Simulation summary

When trigonal RbCdPuBr₆ (No. 163) is calculated with r2SCAN+U, the 4p orbital population per Rb atom (occupied states) is 6.0, the occupied Rb 4p band center relative to the valence band maximum is -9.94 eV, the 4d orbital population per Cd atom (occupied states) is 10, the occupied Cd 4d band center relative to the valence band maximum is -7.72 eV, the 6d orbital population per Pu atom (occupied states) is 1.8 and the 5f orbital population per Pu atom (occupied states) is 5.2. When monoclinic PbMg(SO₄)₂ (No. 12) is calculated with r2SCAN meta-GGA, the 6s orbital population per Pb atom (occupied states) is 2.0, the occupied Pb 6s band center relative to the valence band maximum is -4.91 eV, the 6p orbital population per Pb atom (occupied states) is 0.7, the occupied Pb 6p band center relative to the valence band maximum is -3.99 eV, the 3p orbital population per S atom (occupied states) is 1.2 and the occupied S 3p band center relative to the valence band maximum is -6.11 eV.